Ag5 Ge1 (space group Amm2)
functional: GGA-PBEsol
calculated VBM–CBM gap: 0.00 eV

Al1 Cu1 Ni1 Ru1 (space group P4mm)
functional: AM05
calculated VBM–CBM gap: 0.00 eV

ordered In0.25Al0.75As0.5P0.5 (space group P3m1), -1.5% [11-20] uniaxial strain, lateral dimensions fixed
functional: HSE
calculated VBM–CBM gap: 2.14 eV

TiAgPtAl (space group I-4m2)
functional: HSE
calculated VBM–CBM gap: 0.00 eV

Cl4 Ge1 Li2 (space group I4/mmm)
functional: HSE
calculated VBM–CBM gap: 1.96 eV

F2 Pd1 Se2 (space group P-1)
functional: M06-HF
calculated VBM–CBM gap: 5.44 eV

Li1 O2 Y1 (space group P63/mmc)
functional: r²SCAN
calculated VBM–CBM gap: 3.90 eV

Cr2 Hf1 N5 Ti2 (space group R3m), +2.4% (0001) biaxial strain, out-of-plane dimension fixed
functional: PBEsol+DMFT
calculated VBM–CBM gap: 0.00 eV